First-principles data

crystal	case	method	remark	result
decomposition HCOOH* → HCO* + OH* at 2.4 (Cp) nm⁻² precoverage on Mo(321)	1.67 nm² cell	rev-vdW-DF2	not checked against measurements; the layer rearranges into a lower form than its reference; the layer has a lower arrangement that the search missed	reaction energy (each species adsorbed separately) -1.60 eV
hydroxylated monoclinic ZrO2(-111) surface with a bridging OH density of 4.5 nm⁻²	reaction O-Zr(C5H5)(NMe2)2* → O-ZrH(C5H5)(NMe2)* + MeN=CH2 (β-hydride elimination; following O-H* + ZrCp(NMe2)3 → O-Zr(C5H5)(NMe2)2* + HNMe2; the grafted Zr is bonded to two O of the surface), 1.33 nm² cell	rev-vdW-DF2//r²SCAN+rVV10	not checked against measurements	reaction energy (to the separated products) 1.60 eV; reaction energy (to the adsorbed products, before desorption) 0.86 eV; desorption energy of the gaseous product 0.74 eV
reaction Al(CH3)* → Al* + CH3* on Al/Rh-terminated RhAl(110) precovered with 4.0 Cl per nm²	1.01 nm² cell	RPBE//rev-vdW-DF2	this method puts whole depositions too far uphill; the layer rearranges into a higher form than its reference, and a lower one may exist; an adsorbed state may be short-lived	reaction energy (each species adsorbed separately) 1.74 eV
β-Si3N4(0001) with 6.0 NH2 and 6.0 NH per nm²	reaction N-WF3(NH2)2* + NH3 → N-WF2(NH2)3* + HF (co-reactant's ligand exchange; following N-H* + WF6 → N-WF5* + HF and then N-WF5* + NH3 → N-WF4(NH2)* + HF and then N-WF4(NH2)* + NH3 → N-WF3(NH2)2* + HF; the grafted W is bonded to one N of the surface; one surface proton has also moved), 1.50 nm² cell	HSE06-D3(BJ)//r²SCAN+rVV10 with a ωB97M-V cluster correction	not checked against measurements	reaction energy (from the separated reactants to the separated products) 1.29 eV; reaction energy (from the separated reactants to the adsorbed products, before desorption) -0.02 eV; desorption energy of the gaseous product 1.31 eV